DFT results

Within CAM-B3LYP, ordered BaSe₀.₂₅Te₀.₇₅ [Cmmm, orthorhombic] is found to have a calculated electronic band gap of 5.06 eV. Ta₂NbCo₆Cu₃ [Immm, orthorhombic] was studied in PET-OMat-S (machine-learned potential), where its compression modulus equals 208 GPa. Zr₂V₂C₃Si [Imm2, orthorhombic] was studied in r2SCAN+SOC, where its calculated electronic band gap equals 0.00 eV. Within BEEF-vdW, ZrOsSi [P6̄2m, hexagonal] is found to have a volume of 16.1 Å3/atom. Ag₂InSnSb₂ [R3m, rhombohedral] was studied in PET-OMat-S (machine-learned potential), where its stiffness matrix element C44 equals 4.47 GPa, its polycrystalline Poisson's ratio ν (Hill average) equals 0.458, its longitudinal wave velocity of the polycrystalline aggregate equals 2.810 km s⁻¹, its v_t (polycrystal) equals 0.782 km s⁻¹ and its Debye temperature from elastic wave velocities equals 89.12 K. LiAlSe₂ (lithium aluminum selenide) [P4̄m2, tetragonal] was studied in PET-MAD-S 1.6 (machine-learned potential), where its enthalpy of formation equals -1.25 eV per atom. Within SevenNet-l3i5 (machine-learned potential), Hf₂Ti₂CN₃ [P3m1, trigonal] is found to have a compression modulus of 240 GPa. ordered Ta₀.₅Nb₀.₅SSe [P3m1, trigonal] was studied in r2SCAN+D3(BJ), where its enthalpy of formation equals -1.12 eV per atom. Within GGA-PBEsol, Ru₄Zn₃NiP₄ [P4̄3m, cubic] is found to have a lowest zone-center optical phonon frequency (negative if imaginary) of 91.77 1/cm. Within HSE06+D3, SnAs₂O₆F₂ [P3̄m1, trigonal] (remark: without LO-TO splitting) is found to have a highest phonon wavenumber at q = 0 (without LO–TO splitting) of 1059 1/cm. Within r2SCAN+D3(BJ), CaThI2Br4 [C2] is found to have a m_e* of 1.47 m0. ordered Hg₀.₆Zn₀.₄S₀.₈Te₀.₂ [R3m, rhombohedral] was studied in PET-MAD-S 1.6 (machine-learned potential), where its volume equals 25.2 Å3/atom. Within HSE, InAl₂P₃ [Imm2, orthorhombic] (at a pressure of 3 GPa) is found to have a calculated min. direct gap of 2.293 eV. Ga₅N₃Sb₂ [R3m, rhombohedral] was studied in r²SCAN (remark: without LO-TO splitting), where its highest phonon wavenumber at q = 0 (without LO–TO splitting) equals 706 1/cm. Within Stillinger-Weber (force field), ordered ZnS₀.₇₅Te₀.₂₅ [Cm, monoclinic] is found to have a volume of 22.2 Å3/atom. Within rigid-ion Morse (force field), ordered Mg₀.₆Zn₀.₄O [Immm, orthorhombic] is found to have a volume of 9.3 Å3/atom.